compound	space group	system	method	result
MgZrPd2	P4/mmm	-	PET-OMAD-S (machine-learned potential)	volume 17.1 Å³/atom
Hf3Zr2Mn	Cmmm	(100) surface, 9.7 Å film	DFT-PBEsol	work function 4.13 eV